Calculated properties

compound & symmetry & case & method & result \\
\hline
θ-Al2Cu & I4/mcm & +1.2% biaxial strain in the (100) plane & GGA-PBEsol & DOS within ~0.2 eV of EF 0.348 states/eV per atom; energy relative to the unstrained structure 2.638 meV/atom; avg. in-plane stress (+ = tension) 2.330 GPa \\
MAX-phase V2GaC & - & (0001) in-plane biaxial strain of +1% & rev-vdW-DF2 & DOS within ~0.2 eV of EF 0.583 states/eV per atom \\